When the protonolysis reaction WF₃I₃(g) + HI(g) → WF₂I₄(g) + HF(g) is calculated with ωB97M-V//ωB97X-D3(BJ) (remark: this method missed its lab check on activation energies), the activation enthalpy at 298 K (from separated reactants, singlet path) is 78.8 kJ/mol.

We ran PBEsol on the band of the O-H stretch of OH bonded to two Al (the higher in wavenumber of 2 such; 2 modes per cell) at the reacting site before the step O-H* + HfBr4 → O-HfBr3* + HBr on hydroxylated (0001) surface of α-Al₂O₃ at a bridging OH coverage of 15.3 nm⁻² (lateral cell size 1.4 nm²) and found that its mean length of the stretching bonds is 0.968 Å.

When an In atom (bonded to 4 O and 1 H; to 5 O without the defect; 2.02 Å from the defect) at an O vacancy holding one H (charge -1; as H on metal; the missing O was bonded to 3 In; nearest metals In at 2.0 Å, In at 2.1 Å, In at 2.3 Å, In at 3.1 Å and In at 3.3 Å) in amorphous 4:1:1 indium-gallium-zinc oxide is calculated with r2SCAN (remark: not checked against measurements; a learned potential made the glass; metals trap two of the electrons, and in HSE06 such forms are almost never as stable as charge +1; includes a lasting rearrangement of the glass; without the cell's charged background, about 0.2 eV higher per unit of positive charge; with the core hole its sign may differ), the initial-state In 1s binding-energy shift (relative to its element's mean in the defect-free film) is 0.49 eV and the initial-state In 1s binding-energy shift (relative to the same atom without the defect) is 0.46 eV.

We ran DD-PBE0 on HSE06 geometries on a complex of Ge on the Ga site and Li on the Ga site (Ge_Ga–Li_Ga) in gallium nitride (charge +1, spin 1, about C1 symmetry, nucleus: N with 3 Ga at 1.95 to 1.96 Å and 1 Li at 2.22 Å, 3.54 Å from the atom with the most spin) and found that its isotropic ¹⁴N hyperfine coupling a is 11.2 MHz, its axial ¹⁴N hyperfine coupling b (A∥ = a + 2b) is 16.8 MHz, its quadrupole coupling eQVzz/h of ¹⁴N is 4.05 MHz and its net spin on the atom (in its Voronoi cell) is 0.720 electrons.

We ran r2SCAN ΔSCF on r2SCAN+rVV10 geometries on a surface Hf atom (bonded to 6 O and H; 1.6 Å below the adsorbate-free surface's top heavy atom) beside the adsorbed product of the step O-SiH2(NEt2)* + H2O → O-SiH2(OH)* + HNEt2 (earlier: SiH2(NEt2)2 binds at O-H and loses NEt2 as HNEt2) on surface-hydroxylated m-HfO₂(-111) (2.3 OH_t and 2.3 OH_br per nm²) (adsorbed at an areal density of 0.76/nm²) (remark: its lab check passed, but had no case like this; its calibration, in a metal, may not carry over; the product may have lower forms; less sure for a transition metal in a compound) and found that its core-level Hf 4f7/2 binding energy (from the vacuum level of the adsorbate-free surface, calibrated to one measured line) is 21.35 eV.

When the first transition state in the aqueous cleavage of the Si-O bond of Si(OH)3-OSi(OH)2F (a cluster model of SiO2) by water (3 further explicit waters, in pure water, associative path; at this point: Si-O forms) is calculated with B3LYP-D4/C-PCM, the Si-O distance (bond to the leaving group) is 1.640 Å, the magnitude of the imaginary frequency is 123 cm-1, the Si-O distance (forming bond) is 2.220 Å and the angle between the forming bond and the bond to the leaving group is 81 degrees.

We ran rev-vdW-DF2 on the band of the symmetric B-H stretch of BH2 bonded to two Si (one mode per cell) at the reacting site after the step BH3(g) → BH2* + H* (at neighbouring atoms of two dimers in one row (bare Si and bare Si)) on Si (001) (2×1 phase, H-capped elsewhere) (lateral cell size 2.4 nm²) (remark: not checked against measurements; the product may have lower forms) and found that its infrared intensity (per cell, field normal to the surface) is 4.0 km/mol.

When a complex of Al on the Y site and Ge on the Y site (Al_Y–Ge_Y) in cubic yttrium oxide (charge -1, C1 symmetry, atom: the defect's Al, with 4 O as neighbours) is calculated with r2SCAN, the on-site force constant (stiffest axis, with all other atoms held) is 22.4 eV/Å², the on-site force constant (middle axis, with all other atoms held) is 18.8 eV/Å² and the on-site force constant (softest axis, with all other atoms held) is 16.6 eV/Å².

When the reaction Zn-O-H* + Ti(OMe)4 → Zn-O-Ti(OMe)3* + MeOH (next cycle's ligand exchange; following O-H* + ZnMe2 → O-ZnMe* + CH4 and then O-ZnMe* + H2O → O-Zn(OH)* + CH4; the grafted Zn is bonded to one O and one OH of the surface) on (101) face of α-cristobalite (SiO₂) bearing 4.9 single silanols (≡Si–OH) per square nanometre (periodic cell with a 1.63 nm² cross section) is calculated with r2SCAN+rVV10 (remark: not checked against measurements), the adsorption energy before reaction (negative if bound) is -1.84 eV, the reaction energy (from the separated reactants to the separated products) is -0.60 eV, the reaction energy (from the separated reactants to the adsorbed products, before desorption) is -1.49 eV and the desorption energy of the gaseous product is 0.89 eV.

We ran r2SCAN+rVV10//rev-vdW-DF2 on Al(C₂H₅)₃* on Al/Ni-terminated NiAl(110) with 3.0 EtCp/nm² (simulation cell of 1.64 nm² in the surface plane) (remark: the same calculation in rev-vdW-DF2 missed its lab check on clean surfaces; it may split as it lands) and found that its adsorption energy (negative if bound) is -1.13 eV.

When substitutional Ga on the Al site near the interface of Al₂O₃ on GaN(0001) (a-Al₂O₃/GaN(000-1) N-face, interface 2, 4.9 Å into the a-Al₂O₃, site bonded to 5 O) is calculated with r2SCAN (remark: one site in one model; includes a wider rearrangement of the stack; not converged with the cell's size; the same calculation in HSE06 missed its lab check), the effective correlation energy U (charge -1) is -1.75 eV.

When the transition state of the gas-phase protolysis MoO2I2 + HN(CH3)2 → MoO2(N(CH3)2)I + HI (reaction path with 2S+1 = 1) is calculated with ωB97X-D3(BJ), the magnitude of the imaginary frequency is 615 cm-1 and the total Hirshfeld charge on the first reactant's atoms is -0.21 e.

We ran r2SCAN on r2SCAN+rVV10 geometries on an O atom (in HO2; bonded to H and O, and to La of the surface; donating an H bond to O) of the adsorbed product of the step OH* + H2O2 → OOH* + H2O on (0001)-oriented hexagonal La₂O₃ with a hydroxylated surface carrying 10.0 OH sites per nm² (adsorbed at an areal density of 0.83/nm²) (remark: one of several forms of this termination; the surface is metastable, as it has a lower form; the product may have lower forms; a little less sure, as it converged slowly) and found that its Bader charge of O (with the core hole, counting its charge) is -0.46 e and its adsorbate's gain of Bader electrons with the core hole (which overstates the charge transfer) is 0.35.

When thermal ALD of Al3Ti on Al-terminated Al3Ti(110) from Ti(C6H6)2, then AlH(CH3)2 (doses: 10 Pa for 2 s then 100 Pa for 10 s, with 5 s purges) is calculated with a mean-field microkinetic model on optB88-vdW//rev-vdW-DF2 (worse than guessing on published processes) (remark: this model missed its lab check; the model has no sink for the precursor's carbon, so any that stays limits growth; the cycles deposit an excess of the co-reactant's metal, with solid C favoured; the co-reactant alone keeps depositing its own metal), the net Al growth per cycle (100 °C) is 120 atoms/nm², the net Ti growth per cycle (100 °C) is 0.00 atoms/nm² and the net Al growth per cycle (400 °C) is 5000 atoms/nm².

When one Kr atom in amorphous GeSe₂ network is calculated with PBE0-D3(BJ) on r2SCAN+rVV10 geometries (remark: not checked against measurements; a learned potential made the glass; in some cells one of the path's saddles is unconfirmed, so the barrier may be too low), the barrier to permeation (highest point of the easiest path through the glass, relative to the free gas, median over 5 cells) is 0.83 eV.

We ran LAK on r2SCAN geometries on a Ga atom (with a share of the trapped electrons; neighbours O at 1.93, 1.97, 2.05 and 2.09 Å; nearest metal Ga at 2.54 Å; 1.73 Å from the defect) at an O vacancy (charge 0; the missing O was bonded to 2 Ga; nearest metals Ga at 1.7 Å, Ga at 1.7 Å, Zn at 2.7 Å, Ga at 2.9 Å and Zn at 3.1 Å) in amorphous 1:4:1 indium-gallium-zinc oxide (remark: such values missed their lab check; a learned potential made the glass) and found that its quadrupole coupling C_Q of ⁷¹Ga is -20.5 MHz and its field-gradient asymmetry η is 0.14.

We ran optB86b-vdW on an antiparallel bilayer of CdI2-type ZnBr2 on PtSe2 midway between AbC AcB and AbC BaC stacking (sites lettered from the bottom, anions in capitals, strained to a common lattice) (remark: not checked against measurements) and found that its electrostatic potential step (vacuum above minus below) is 174.3 mV.

We ran PBEsol on interfacial diffusion of Mn at the Cu(111)/β-Si₃N₄(0001) coincidence interface (9:1 lattice match, 0° rotation, strains of -0.3% and -0.3% in Si₃N₄) (remark: the same calculation in r2SCAN missed its lab check; an idealized interface) and found that its energy of the pair of substitutional Mn and a vacancy on Cu sites above the most stable state of Mn there is 0.79 eV and its energy of the Mn interstitial or interstitialcy above the most stable state of Mn there is 0.50 eV.

We ran r2SCAN on HSE06 geometries on a complex of Al on the Hf site and Ga on the Hf site (Al_Hf–Ga_Hf) in HZO (Pc) (polar orthorhombic phase, Hf and Zr in alternate (001) planes, charge -1, spin 1/2, about C1 symmetry, nucleus: Zr with 7 O at 2.02 to 2.31 Å, 2.22 Å from the atom with the most spin) (remark: this charge is never the stable one) and found that its net spin on the atom (in its Voronoi cell) is -0.008 electrons.

We ran HSE06 on r2SCAN geometries on an O atom (bonded to 2 In and 1 Ga; to 2 In, 1 Ga and 1 Zn without the defect; 1.80 Å from the defect) at interstitial H (charge -1; as a hydroxyl; nearest metals Zn at 2.4 Å, Ga at 2.4 Å, Ga at 2.5 Å, Ga at 2.7 Å and In at 2.9 Å) in amorphous 3:2:1 indium-gallium-zinc oxide (remark: such values missed their lab check; a learned potential made the glass; metals trap two of the electrons, and in HSE06 such forms are almost never as stable as charge +1; includes a lasting rearrangement of the glass) and found that its quadrupole coupling C_Q of ¹⁷O is -3.89 MHz.

We ran r2SCAN on an extra S atom in amorphous Ti35Al15N50 (mean over cells, most stable site half filled in equilibrium with ideal triplet S2 gas) (remark: not checked against measurements; a site's energy may be too low, if the glass itself settled; a most stable site has a host atom moved to another place, and a lower one may have been missed; the glass itself settled at a site, which makes this unsure; a learned potential made the glass) and found that its log10 of the gas pressure in bar (25 °C) is -83.4, its log10 of the gas pressure in bar (100 °C) is -64.7 and its log10 of the gas pressure in bar (400 °C) is -31.5.

When the recoil ejection of O from the surface of monolayer of MoS2, then modified (S replaced by 2 O: 2.9 per nm²) (kick along the outward normal to the O atom, which has 1 O-Mo bond to the surface and is outermost, 1.40 nm² cell at 0 K, one trajectory after a recoil of 7.327 eV) is calculated with r2SCAN molecular dynamics, the gain in potential energy (at 6.16 fs) is 2.63 eV, the gain in potential energy (at 14.32 fs) is 4.58 eV, the gain in potential energy (at 25.3 fs) is 5.63 eV, the gain in potential energy (at 39.79 fs) is 6.25 eV and the gain in potential energy (at 60.45 fs) is 6.66 eV.

When Mn at an interstitial site (Mnᵢ) in hafnium silicate (I4₁/amd) is calculated with HSE06 (remark: a lower state may be missing; this method missed its lab check on levels), the zero phonon line (hole capture at charge +1) is 4.37 eV, the relaxation energy (hole capture at charge +1) is 1.01 eV, the mean phonon energy (hole capture at charge +1) is 71 meV, the lower bound on the Huang Rhys factor (hole capture at charge +1) is 14.3, the classical barrier to nonradiative capture (hole capture at charge +1) is 2.79 eV and the emission peak if radiative (hole capture at charge +1) is 3.36 eV.

When antipolar orthorhombic (Pbca) HfO2 with La on 3.12% of the cation sites, Y on 3.12% of the cation sites and compensating vacancies on 1.56% of the O sites (stress-free, one quasi-random Hf30LaYO63 cell) is calculated with r2SCAN+rVV10, the effective coordination number of La is 6.3, the mean bond length of La is 2.399 Å, the effective coordination number of Hf is 6.7, the mean bond length of Hf is 2.131 Å, the effective coordination number of Y is 6.8 and the mean bond length of Y is 2.262 Å.